First-principles data

Q: What does HSE06 give for the MnCr2TaO8 (010) surface (space group No. 65) (9.6 Å film) (remark: not the ground state)?
A: The average DOS within approximately ±0.2 eV of the Fermi level is 0.060 states/eV per atom, the degree of spin polarisation around E_F is 100 % and the largest local magnetic moment (spin contribution) is 2.937 μ_B.

Q: What does BLYP give for the (100) surface of Ti2NbCN2 (space group I4mm) (4.6 Å film) (remark: doubtful)?
A: The average DOS within approximately ±0.2 eV of the Fermi level is 0.488 states/eV per atom.

Q: What does HSE06 give for the paramontroseite VO2 (100) surface (18.5 Å film)?
A: The average DOS within approximately ±0.2 eV of the Fermi level is 0.060 states/eV per atom, the degree of spin polarisation around E_F is 100 % and the largest local magnetic moment (spin contribution) is 0.932 μ_B.

Q: What does PBEsol give for Fe2CoB2 (space group No. 127)?
A: The average DOS within approximately ±0.2 eV of the Fermi level is 0.918 states/eV per atom, the degree of spin polarisation around E_F is -27.61 %, the arithmetic mean of the Voigt and Reuss shear moduli is 128.1 GPa, the polycrystalline Young's modulus (Hill) is 331.7 GPa, the C11 is 399.3 GPa and the C12 is 195.3 GPa.

Q: What does PBEsol give for Cu4Al (space group No. 11)?
A: The average DOS within approximately ±0.2 eV of the Fermi level is 0.298 states/eV per atom.

Q: What does PBEsol give for the V3W (001) surface (space group No. 63) (6.4 Å film)?
A: The average DOS within approximately ±0.2 eV of the Fermi level is 1.493 states/eV per atom.

Q: What does r2SCAN give for the (110) surface of Cs2HgF6 (space group Fm-3m) (6.4 Å film) (remark: doubtful: the cells may be in different spin or electronic states, so their differences needn't come from the stated change)?
A: The average DOS within approximately ±0.2 eV of the Fermi level is 0.872 states/eV per atom.

Q: What does r2SCAN give for the (100) surface of SrRhNiGa2 (space group I-4m2) (8.2 Å film)?
A: The average DOS within approximately ±0.2 eV of the Fermi level is 0.507 states/eV per atom.

Q: What does PBEsol give for the Rh2Sn (001) surface (space group No. 62) (16.0 Å film)?
A: The average DOS within approximately ±0.2 eV of the Fermi level is 0.874 states/eV per atom.

Task: estimate the LDA result for a (110) slab of MgHfZrAg (about 9 Å thick, with Au for the outermost Ag).
Answer: average DOS within approximately ±0.2 eV of the Fermi level 0.902 states/eV per atom

Task: estimate the LDA result for the (110) surface of RuIr (space group I41/amd) (9.4 Å film).
Answer: average DOS within approximately ±0.2 eV of the Fermi level 1.284 states/eV per atom

Q: What does PBEsol give for the YRu2CP (100) surface (space group No. 63) (7.5 Å film)?
A: The average DOS within approximately ±0.2 eV of the Fermi level is 0.707 states/eV per atom.

Task: estimate the r²SCAN+SOC result for the ThAsS (100) surface (space group No. 129) (9.9 Å film).
Answer: average DOS within approximately ±0.2 eV of the Fermi level 0.396 states/eV per atom

Task: estimate the HSE06 result for the Ti5Ge (010) surface (space group No. 65) (6.4 Å film).
Answer: average DOS within approximately ±0.2 eV of the Fermi level 1.613 states/eV per atom

Task: estimate the BLYP result for the Y3NiZn2Al3 (10-10) surface (space group No. 189) (6.0 Å film).
Answer: average DOS within approximately ±0.2 eV of the Fermi level 0.948 states/eV per atom

Q: What does HSE06 give for MnIr4 (space group No. 87) (remark: not the ground state)?
A: The average DOS within approximately ±0.2 eV of the Fermi level is 0.574 states/eV per atom, the degree of spin polarisation around E_F is 20.70 % and the largest local magnetic moment (spin contribution) is 4.093 μ_B.

Task: estimate the PBEsol result for Ta2WMn (space group Pmma).
Answer: average DOS within approximately ±0.2 eV of the Fermi level 0.540 states/eV per atom, arithmetic mean of the Voigt and Reuss shear moduli 109.3 GPa, polycrystalline Young's modulus (Hill) 287.3 GPa, ν_H 0.314, polycrystalline longitudinal sound velocity 4.968 km s⁻¹ and transverse acoustic velocity v_T in polycrystalline form 2.589 km s⁻¹

Task: estimate the vdW-DF-cx result for the Sc3Ir2Ni (101) surface (space group No. 123) (12.0 Å film).
Answer: average DOS within approximately ±0.2 eV of the Fermi level 0.418 states/eV per atom

Task: estimate the EV93 result for the (001) surface of Y2NiN2 (space group I4/mmm) (11.9 Å film).
Answer: average DOS within approximately ±0.2 eV of the Fermi level 0.406 states/eV per atom

Task: estimate the BEEF-vdW result for the (110) surface of ZrPd4Zn5 (space group P4/mmm) (6.5 Å film) (remark: doubtful).
Answer: average DOS within approximately ±0.2 eV of the Fermi level 0.411 states/eV per atom

Q: What does r2SCAN give for the (100) surface of Zr2Ni2Ag (space group P4/mbm) (10.5 Å film) (remark: doubtful: the average over energy may be far from the value at the Fermi level itself, and can even change the other way)?
A: The average DOS within approximately ±0.2 eV of the Fermi level is 0.700 states/eV per atom.

Q: What does r²SCAN-L give for HfNb2MoC4 (space group C2/m)?
A: The average DOS within approximately ±0.2 eV of the Fermi level is 0.436 states/eV per atom.

Q: What does PBEsol+SOC give for UHg2 (space group No. 191)?
A: The average DOS within approximately ±0.2 eV of the Fermi level is 1.594 states/eV per atom, the largest local magnetic moment (spin contribution) is 2.657 μ_B and the magnitude of the largest atomic orbital magnetic moment is 1.746 μ_B.

Task: estimate the vdW-DF-C09 result for Zr2TaS6 (space group No. 12).
Answer: average DOS within approximately ±0.2 eV of the Fermi level 0.341 states/eV per atom